DFT results

compound  system  method  result
second transition state in the aqueous cleavage of the Si-Si bond of SiH2F-SiH3 (a cluster model of silicon) by water (helped by NH3)  3 further explicit waters, etchant at 1 mol/L, associative path; at this point: Si-Si breaks  ωB97M-V/SMD//B3LYP-D4  WBI of the Si–Si bond to the leaving group 0.26; charge of the central Si in Knizia's intrinsic atomic orbital scheme 1.35 e; IAO-derived partial atomic charge on the Si being displaced -0.24 e
first intermediate in the aqueous cleavage of the Si-Si bond of SiH3-SiH3 (a cluster model of silicon) by F⁻  4 further explicit waters, etchant at 1 mol/L, associative path; at this point: adduct  ωB97M-V/SMD//B3LYP-D4  WBI of the Si–Si bond to the leaving group 0.98; charge of the central Si in Knizia's intrinsic atomic orbital scheme 0.56 e; IAO-derived partial atomic charge on the Si being displaced 0.33 e; Wiberg bond order of the new Si–F bond 0.27
first intermediate in the aqueous cleavage of the Si-Si bond of SiF3-SiH2PH2 (a cluster model of phosphorus-doped silicon) by OH⁻  3 further explicit waters, etchant at 1 mol/L, associative path; at this point: adduct  ωB97M-V/SMD//B3LYP-D4  WBI of the Si–Si bond to the leaving group 0.86; charge of the central Si in Knizia's intrinsic atomic orbital scheme 1.66 e; IAO-derived partial atomic charge on the Si being displaced 0.25 e; Wiberg bond order of the new Si–O bond 0.74
the second intermediate in the aqueous cleavage of the Si-Si bond of SiH(SiH3)2-SiH3 (a cluster model of silicon) by F⁻  4 further explicit waters, etchant at 1 mol/L, associative path; at this point: with the bond broken and a new group on the center  ωB97M-V/SMD//B3LYP-D4  WBI of the Si–Si bond to the leaving group 0.07; charge of the central Si in Knizia's intrinsic atomic orbital scheme 0.66 e; IAO-derived partial atomic charge on the Si being displaced -0.23 e; Wiberg bond order of the new Si–F bond 0.52
second transition state in the aqueous cleavage of the Si-Si bond of Si(OH)3-Si(GeH3)3 (a cluster model of SiGe) by F⁻  3 further explicit waters, etchant at 1 mol/L, associative path; at this point: Si-Si breaks  ωB97M-V/SMD//B3LYP-D4  WBI of the Si–Si bond to the leaving group 0.39; charge of the central Si in Knizia's intrinsic atomic orbital scheme 1.83 e; IAO-derived partial atomic charge on the Si being displaced -0.35 e
first transition state in the aqueous cleavage of the Si-Si bond of Si(SiH3)3-SiH3 (a cluster model of silicon) by water (helped by H3PO4)  3 further explicit waters, etchant at 1 mol/L, associative path; at this point: Si-O forms and 2 H transfers  ωB97M-V/SMD//B3LYP-D4  WBI of the Si–Si bond to the leaving group 0.70; charge of the central Si in Knizia's intrinsic atomic orbital scheme 0.19 e; IAO-derived partial atomic charge on the Si being displaced 0.12 e; Wiberg index of the developing Si···O bond 0.33
the transition state in the aqueous cleavage of the Si-Si bond of SiH3-SiH3 (a cluster model of silicon) by water  2 further explicit waters, in pure water, direct path with no adduct; at this point: Si-O forms, Si-Si breaks and H transfer  ωB97M-V/SMD//B3LYP-D4  WBI of the Si–Si bond to the leaving group 0.38; charge of the central Si in Knizia's intrinsic atomic orbital scheme 0.88 e; IAO-derived partial atomic charge on the Si being displaced -0.15 e; Wiberg index of the developing Si···O bond 0.64
intermediate in the aqueous cleavage of the Si-Si bond of SiH(SiH3)F-SiH3 (a cluster model of silicon) by acid hydrolysis with H3O⁺  3 further explicit waters, etchant at 1 mol/L, associative path; at this point: adduct  ωB97M-V/SMD//B3LYP-D4  WBI of the Si–Si bond to the leaving group 0.98; charge of the central Si in Knizia's intrinsic atomic orbital scheme 0.69 e; IAO-derived partial atomic charge on the Si being displaced 0.38 e; Wiberg bond order of the new Si–O bond 0.20
the second transition state in the aqueous cleavage of the Si-Si bond of Si(SiH3)2(OH)-SiH3 (a cluster model of silicon) by OH⁻  4 further explicit waters, etchant at 1 mol/L, associative path; at this point: Si-Si breaks  ωB97M-V/SMD//B3LYP-D4  WBI of the Si–Si bond to the leaving group 0.08; charge of the central Si in Knizia's intrinsic atomic orbital scheme 1.03 e; IAO-derived partial atomic charge on the Si being displaced -0.28 e
TS1 for HF₂⁻-induced cleavage of the Si-Si bond of the Si cluster model SiH₂(SiH₃)-SiH₃ in water  1 further explicit water, etchant at 1 mol/L, associative path; at this point: Si-F forms  ωB97M-V/SMD//B3LYP-D4  WBI of the Si–Si bond to the leaving group 1; charge of the central Si in Knizia's intrinsic atomic orbital scheme 0.32 e; IAO-derived partial atomic charge on the Si being displaced 0.39 e; Wiberg index of the developing Si···F bond 0.15
TS1 for OH⁻-induced cleavage of the Si-Si bond of the Si cluster model Si(SiH₃)₂(OH)-SiH₃ in water  6 further explicit waters, etchant at 1 mol/L, associative path; at this point: Si-O forms and H transfer  ωB97M-V/SMD//B3LYP-D4  WBI of the Si–Si bond to the leaving group 0.95; charge of the central Si in Knizia's intrinsic atomic orbital scheme 0.52 e; IAO-derived partial atomic charge on the Si being displaced 0.37 e; Wiberg index of the developing Si···O bond 0.09
first intermediate in the aqueous cleavage of the Si-Si bond of Si(SiH3)2F-SiH3 (a cluster model of silicon) by water (helped by NH3)  3 further explicit waters, etchant at 1 mol/L, associative path; at this point: adduct  ωB97M-V/SMD//B3LYP-D4  WBI of the Si–Si bond to the leaving group 0.97; charge of the central Si in Knizia's intrinsic atomic orbital scheme 0.52 e; IAO-derived partial atomic charge on the Si being displaced 0.39 e; Wiberg bond order of the new Si–O bond 0.60
first intermediate formed when OH⁻ cleaves the Si-Si bond of SiH₂(SiH₃)-SiH₃ (a cluster model of silicon) in aqueous solution  4 further explicit waters, etchant at 1 mol/L, associative path; at this point: adduct  ωB97M-V/SMD//B3LYP-D4  WBI of the Si–Si bond to the leaving group 0.97; charge of the central Si in Knizia's intrinsic atomic orbital scheme 0.40 e; IAO-derived partial atomic charge on the Si being displaced 0.34 e; Wiberg bond order of the new Si–O bond 0.35
intermediate in the aqueous oxidation of the Si-Si bond of Si(OH)3-SiH2F (a cluster model of silicon) by peracetic acid  3 further explicit waters, etchant at 1 mol/L, multistep oxidation; at this point: with the bond whole  ωB97M-V/SMD//B3LYP-D4  WBI of the Si–Si bond to the leaving group 0.86; charge of the central Si in Knizia's intrinsic atomic orbital scheme 1.50 e; IAO-derived partial atomic charge on the Si being displaced 0.80 e